First-principles data

r²SCAN run on Mg7Ga3 (space group C2/m) finished: nearest neighbours (Mg–Ga) = 2.79 Å
r²SCAN run on NiCu5Au6 (space group Immm) finished: nearest neighbours (Cu–Au) = 2.66 Å, nearest neighbours (Ni–Au) = 2.67 Å
r2SCAN+rVV10 run on Sb3TeI7 (space group P3m1) finished: nearest neighbours (Sb–Te) = 2.96 Å, nearest neighbours (Sb–I) = 3.03 Å
r²SCAN run on Li6CuF8 (space group I4/mmm) finished: nearest neighbours (Cu–F) = 1.91 Å, nearest neighbours (Li–F) = 2.00 Å